Formula & Space group & Case & Functional & Remark & Result \\
\hline
3-atom Cu cluster on bare distorted cubic TaN(100) & - & lowest form found, unreacted with the surface & RPBE & the same calculation in r2SCAN+rVV10 missed its lab check; a soft, vacancy-free slab, unlike the real crystal & energy released per atom when isolated adatoms aggregate into the cluster (positive if exothermic) 0.33 eV \\
the product complex of the gas-phase ligand exchange Pt(acac)2 + BCl3 → Pt(acac)Cl + BCl2OC(CH3)(CHC(CH3)(O)) & - & singlet; acac: acetylacetonate & ωB97X-D3(BJ) & - & B-O internuclear distance for the bond formed in going from reactants to products 1.46 angstrom; bond order (Mayer) of the B–O bond formed on going from reactants to products 2.00 \\
solid Hf(C8H16NO)4 (C8H16NO has SMILES CC(C)N=C([O-])C(C)(C)C) & - & molecular crystal, space group Cc, 2 formula units per primitive cell, hypothetical packing copied from the Zr analogue & r2SCAN+rVV10//rev-vdW-DF2 & the same calculation in rev-vdW-DF2 missed its lab check on differences between like compounds & vibrationless sublimation energy Δ$_{sub}$E at 0 K 165.9 kJ/mol; subl. enthalpy (298 K) 162.4 kJ/mol \\
hydroxylated α-Al2O3(1-102), with 4.1 terminal OH and 4.1 bridging OH per nm², after replacing 8.2 OH per nm² by Br & - & 1.22 nm² cell & r2SCAN+rVV10 & a rebuilt layer, which a real surface needn't reach; from a provisional projection; the starting surface has a lower form & mean Br-Al ICOHP for added Br bonded to 2 Al -4.08 eV; ICOBI-derived mean bond order of Br–Al bonds formed by added Br having 2 Al in the first coordination shell 0.52 \\
amorphous Ga-Zn oxide (Ga:Zn = 1:5) & - & Zn atom (with a share of the trapped electrons; neighbours O at 1.97, 1.98 and 2.16 Å; nearest metal Zn at 2.48 Å; 1.66 Å from the defect) at an O vacancy holding one H (charge -1; as H on metal; the missing O was bonded to 4 Zn; nearest metals Zn at 1.6 Å, Zn at 1.7 Å, Zn at 1.7 Å, Zn at 2.2 Å and Zn at 3.5 Å) & HSE06 on r2SCAN geometries & such values missed their lab check; a learned potential made the glass; metals trap two of the electrons, and in HSE06 such forms are almost never as stable as charge +1 & ⁶⁷Zn quadrupolar coupling constant C_Q 21.0 MHz; η$_{Q}$ 0.84 \\
reaction Ru(cymene)(tmm)* → Ru(cymene)* + tmm* on Ru(0001) precovered with 7.5 CO per nm² & - & 1.59 nm² cell, cymene: p-cymene, tmm: trimethylenemethane & harmonic transition-state theory on r2SCAN+rVV10//rev-vdW-DF2 & the same calculation in rev-vdW-DF2 missed its lab check on clean surfaces' barriers; the path may rise further; only an estimate, as no saddle converged; may be too fast, as any rise to the separated fragments isn't counted & lg(k$_{fwd}$/s⁻¹) at 200 °C 3.7; lg(k$_{fwd}$/s⁻¹) at 300 °C 5.1; lg(k$_{fwd}$/s⁻¹) at 400 °C 6.1 \\
Sc$_{2}$O$_{3}$ (amorphous) & - & one Ne atom, at one cell's bottleneck, centred 2.14 Å from the nearest atom of the undisturbed glass, closest contact Ne to Sc 2.31 Å & r2SCAN+rVV10 & not checked against measurements; a learned potential made the glass; bonds of the glass change; the gas only turns or shifts at the saddle & permeation activation energy E$_{P}$ (maximum along the most favorable pathway through the glass, measured from the free gas) 2.58 eV; E$_{TS}$ − E$_{min}$ for diffusion (TS: highest point of the easiest path through the glass, min: lowest-energy site) 1.53 eV; zero-point contribution to the permeation barrier 0.04 eV \\
CC(O)CC(O)O* dissociation into OC(O)CCO* and C* on Ir(100) & - & - & rev-vdW-DF2 & - & r‡(C–C), breaking bond 2.32 angstrom; magnitude of the imaginary vibrational wavenumber at the saddle point, slab kept rigid 301 1/cm; Q$_{ads}$^TS (Bader, net) -1.01 e; ZPE difference between transition state and initial state -0.05 eV \\
EtOH adsorbed on 4H-SiC(000-1), with one H on each top C atom & - & coverage 1.02 per nm², intact & r2SCAN+rVV10 & not checked against measurements & adsorption energy, defined as E(adsorbate/surface) − E(surface) − E(free adsorbate) -0.28 eV \\
triclinic Ge$_{4}$SeS$_{3}$ & P$\bar{1}$, no. 2 & Al$_{i}$ center, an ordered alloy & DD-RSH-CAM & a further charge may be stable; a lower state may be missing; this method missed its lab check & highest stable charge state 3 e; q$_{min}$ (lowest stable charge state) 0.00 e \\
aqueous cleavage of the Si-N bond of Si(SiH3)2(NH2)-NHSiH3 (a cluster model of silicon-rich nitride) by F⁻ & - & 3 further explicit waters, etchant at 1 mol/L, associative path & LC-ωPBE-D3(BJ)/SMD//B3LYP-D4 & this method missed its lab check; no saddle was found, so a constrained structure stands in for it & ΔG(TS3, Si–N cleavage) vs. separated reactants at 25 °C 88.2 kJ/mol \\
hafnon (HfSiO$_{4}$) & - & Al$_{Si}$–Al$_{Si}$ pair, charge -1, spin 1/2, about Cs symmetry, nucleus: Al with 4 O at 1.70 to 1.81 Å, part of the defect, 1.81 Å from the atom with the most spin & HSE06 & this charge is never the stable one & integrated spin magnetization in the atom's Voronoi volume -0.005 electrons; s contribution to the site's PAW-sphere spin magnetisation -0.003 electrons; atomic p spin population ρ$_{p}$ (PAW sphere) -0.006 electrons \\
gas-phase dissociative ionization e⁻ + GeCl3(NHMe) → GeCl2(NHMe) + Cl⁺ + 2 e⁻ & - & - & CCSD(T)//ωB97X-D3(BJ) & not checked against measurements & thermochemical threshold E$_{th}$(0 K) 16.79 eV \\
cubic CoAl intermetallic & Pm$\bar{3}$m, no. 221 & in shear on (123) along [11-1], other stresses relaxed & r2SCAN & run without spin, though a magnetic state lies lower at the highest stress & shear-induced dilatation at 1.4% shear strain 0.0 %; shear-induced dilatation at 3.5% shear strain 0.1 %; shear-induced dilatation at 7% shear strain 0.3 %; shear-induced dilatation at 10.5% shear strain 0.7 %; shear-induced dilatation at 14% shear strain 1.2 %; shear-induced dilatation at 17.5% shear strain 1.9 % \\
unsupported 4-cation-layer ZrO$_{2}$ (110) slab cleaved from the centrosymmetric orthorhombic Pbcn phase & - & indexed on a 5.0 × 5.6 × 5.2 Å cell, with 3 H2O taken up on each face per 39 Å² cell & PBEsol on r2SCAN+rVV10 geometries & the same calculation in r2SCAN+rVV10 missed its lab check; the Pbcn crystal isn't quite a minimum; the bare film is only metastable; it may have no barrier to the lower form; only metastable & ΔE$_{ads}$ per H$_{2}$O vs. the bare slab (exothermic if negative) -1.395 eV \\
substitutional Mn on an Si site at the coincidence interface between tetragonal MoSi$_{2}$(110) and Si-terminated cubic 3C-SiC(111) & - & one solute atom per 0.71 nm², matched at 4:9 surface cells, rotated by 0.1°, SiC strained by -2% and -2.3% & r2SCAN & not checked against measurements; an idealized interface, with no sites tried inside the SiC & substitutional-solute segregation energy to the MoSi$_{2}$ fracture surface from bulk MoSi$_{2}$ (negative for favorable segregation) -1.34 eV \\
substitutionally Sn-doped MgZnO$_{2}$ (Pmc21, 6.25% of Zn sites, 1.3×10²¹ cm⁻³) & - & ordered alloy, periodic array of neutral dopants, at the undoped r2SCAN lattice, no spin-orbit coupling & r2SCAN & not checked against measurements; one dopant per cell can't show mixed charge states & host-band free-carrier count per dopant 0.00 \\
the first transition state in the aqueous cleavage of the Mo-N bond of MoO2(OH)-NHMoO2OH (a cluster model of the oxidised surface of a nitride of Mo) by HF2⁻ & - & 3 further explicit waters, etchant at 1 mol/L, a path on which the metal first binds the new group; at this point: Mo-F forms & ωB97M-V/SMD//B3LYP-D4 & - & WBI(Mo–N_leaving) 0.52; IAO partial charge of the central Mo 1.82 e; charge of the departing N atom in the intrinsic atomic orbital basis -0.94 e; Wiberg bond index of the forming Mo–F bond 0.04 \\
amorphous In-Ga-Zn-O (In:Ga:Zn = 5:1:6) & - & In atom (bonded to 5 O; to 4 O without the defect; 2.86 Å from the defect) at an O vacancy holding two H (charge 0; as one H on metal and a hydroxyl; the missing O was bonded to 2 In and 1 Ga; nearest metals Ga at 1.9 Å, In at 2.3 Å, In at 2.5 Å, Zn at 3.2 Å and Zn at 3.8 Å) & r2SCAN & such values missed their lab check, which had only other elements; a learned potential made the glass; it may ionize in a larger cell & ¹¹⁵In quadrupolar coupling constant C_Q 157 MHz; η$_{Q}$ 0.67 \\
polar orthorhombic (Pca21) Hf$_{0.5}$Zr$_{0.5}$O$_{2}$ with Ca on 6.25% of the cation sites and compensating vacancies on 3.12% of the O sites & - & (111) film at -2% biaxial strain, one quasi-random Hf15Zr15Ca2O62 cell, uniform polarization reversal with oxygen crossing the cation planes, through Pbcm & LDA & not checked against measurements & energy barrier for polarization reversal 129.3 meV per formula unit; energy of the switched state relative to the initial state, with the dopant sites unchanged 2.5 meV per formula unit; c-axis spontaneous polarization, half the polarization change on switching 64.3 μC/cm2 \\
amorphous In-Ga-Zn-O (In:Ga:Zn = 5:1:3) & - & Zn atom (bonded to 3 O; to 4 O without the defect; 1.47 Å from the defect) at an O vacancy (charge 0; the missing O was bonded to 2 In and 2 Zn; nearest metals Zn at 1.5 Å, In at 1.9 Å, In at 2.0 Å, Zn at 2.9 Å and Zn at 3.5 Å) & HSE06 on r2SCAN geometries & such values missed their lab check; a learned potential made the glass; the structure isn't a minimum in HSE06 & ⁶⁷Zn quadrupolar coupling constant C_Q -14.9 MHz \\
diamond-cubic Ge & - & Bi$_{Ge}$–Sn$_{Ge}$ pair, at the measured lattice, charge +1, atom: Ge with 3 Ge at 2.43 to 2.44 Å and 1 Bi at 2.67 Å, 2.7 Å from the defect & PBEsol ΔSCF on r2SCAN geometries & such values missed their lab check; one k-point can split like atoms by about 0.3 eV & Ge 2p core-electron binding energy shift (ΔCEBE) relative to the pristine lattice 0.32 eV \\
amorphous In-Ga-Zn-O (In:Ga:Zn = 3:2:1) & - & O atom (neighbours Ga at 1.92 Å (which has 5 O), In at 2.06 Å (5 O), In at 2.12 Å (5 O); 2.67 Å from the defect) at interstitial H (charge -1; as H on metal; nearest metals Zn at 1.7 Å, In at 1.8 Å, In at 2.6 Å, In at 3.3 Å and Ga at 3.7 Å) & LAK ΔSCF on r2SCAN geometries & not checked against measurements; a learned potential made the glass; usually not the lowest form at this charge; without the cell's charged background, about 0.2 eV higher per unit of positive charge & O 1s chemical shift in binding energy, referenced to the average of all O sites in the defect-free film -0.55 eV \\
SnO2 & P42/mnm & rutile-type structure, in tension along [001], other stresses relaxed & r2SCAN & this method missed its lab check; in r2SCAN an instability sets in before the peak & ideal strength in tension (first peak of the true stress vs. strain curve) 36.0 GPa; ideal strength normalized by Young's modulus 0.109 \\